N2 Sr2 Zn1 (space group I4/mmm) by the RPA on formation and cohesion (on r²SCAN's orbitals) → formation energy by the RPA -0.67 eV per atom, cohesive energy by the RPA 3.41 eV per atom
Mn1 Ni5 (space group Cmmm) by the RPA on formation and cohesion (on r²SCAN's orbitals) (remark: from α-Mn) → formation energy by the RPA -0.125 eV per atom
V4 Zn1 (space group I4/mmm) by the RPA on formation and cohesion (on r²SCAN's orbitals) → formation energy by the RPA 0.06 eV per atom
Ca1 O4 Te1 (space group Pbcn) by the RPA on formation and cohesion (on r²SCAN's orbitals) → formation energy by the RPA -2.01 eV per atom, cohesive energy by the RPA 4.28 eV per atom
Hf1 Ni2 Si1 (space group P6$_3$/mmc) by the RPA on formation and cohesion (on r²SCAN's orbitals) → formation energy by the RPA -0.67 eV per atom, cohesive energy by the RPA 5.50 eV per atom
La5 S1 Sb4 (space group R$\bar{3}$m) by the RPA on formation and cohesion (on r²SCAN's orbitals) → formation energy by the RPA -1.55 eV per atom
Si6 Ta3 V7 (space group P$\bar{6}$2m) by the RPA on formation and cohesion (on r²SCAN's orbitals) → formation energy by the RPA -0.54 eV per atom
Al3 Nb12 Ti1 (space group Pmmm) by the RPA on formation and cohesion (on r²SCAN's orbitals) (remark: from hcp Ti) → formation energy by the RPA -0.16 eV per atom
Ra1 Sn1 (space group Cmcm) by the RPA on formation and cohesion (on r²SCAN's orbitals) (remark: from white Sn) → formation energy by the RPA -0.70 eV per atom
C3 Nb2 Ti1 (space group P$\bar{3}$m1) by the RPA on formation and cohesion (on r²SCAN's orbitals) (remark: from hcp Ti) → formation energy by the RPA -0.77 eV per atom
L10 MnPd (space group P4/mmm) by the RPA on formation and cohesion (on r²SCAN's orbitals) (remark: from α-Mn) → formation energy by the RPA -0.57 eV per atom
CrB-type ThRu by the RPA on formation and cohesion (on r²SCAN's orbitals) → formation energy by the RPA -0.35 eV per atom [experimental value: formation enthalpy = -121.8 kJ/mol (orthorhombic, 298 K)]